Computed values

We ran rVV10 on a vanadium-on-tantalum substitution in triclinic TaSnPtS$_6$ (space group P1, #1) (1 in 4) (remark: doubtful: it relaxed to a cell whose proportions differ from the given one's by over 8%) and found that its electronic DOS in a window of about ±0.4 eV centered on the Fermi energy is 0.306 states/eV per atom, its spin polarization near the Fermi level is 8.73 %, its net μ$_{spin}$ per cell is 2.492 μ_B and its largest atomic spin magnetic moment is 1.798 μ_B.
We ran mBEEF on a silver-on-molybdenum substitution (Ag$_{Mo}$) in A15 Mo$_3$Si (space group Pm$\bar{3}$n, #223) (1 in 24) (remark: doubtful: the average over energy may be far from the value at the Fermi level itself, and can even change the other way) and found that its electronic DOS in a window of about ±0.4 eV centered on the Fermi energy is 0.504 states/eV per atom.
We ran r²SCAN+rVV10 on a neutral iron vacancy (V$_{Fe}$) in hexagonal CaFe$_2$Ni$_3$ (space group P6/mmm, #191) (36-atom cell) and found that its electronic DOS in a window of about ±0.4 eV centered on the Fermi energy is 0.522 states/eV per atom, its spin polarization near the Fermi level is -48.97 %, its net μ$_{spin}$ per cell is 41.58 μ_B and its largest atomic spin magnetic moment is 3.040 μ_B.
When neutral interstitial boron (B$_{i}$) in trigonal LiBa$_3$Ta$_2$O$_9$ (space group P$\bar{3}$m1, #164) (30-atom cell) is calculated with LAK, the electronic DOS in a window of about ±0.4 eV centered on the Fermi energy is 0.119 states/eV per atom.
When Ca3Pt2Ge3 (space group P21/m) is calculated with hybrid DFT (HSE06), the electronic DOS in a window of about ±0.4 eV centered on the Fermi energy is 0.401 states/eV per atom.
We ran r²SCAN+D3(BJ) on Cd substituting for Ga in Sc2RhGa3 (space group P63/mmc) (1 in 18) (remark: doubtful: the average over energy may be far from the value at the Fermi level itself, and can even change the other way) and found that its electronic DOS in a window of about ±0.4 eV centered on the Fermi energy is 0.491 states/eV per atom.
We ran DFT (PBEsol) on C substituting for Sn (site 1 of 2) in Si2GeSn (space group R3m) (1 in 8) and found that its electronic DOS in a window of about ±0.4 eV centered on the Fermi energy is 0.112 states/eV per atom.
We ran LAK on Hf1 S1 Se1 Te4 Zr2 (space group Cm) and found that its electronic DOS in a window of about ±0.4 eV centered on the Fermi energy is 0.190 states/eV per atom.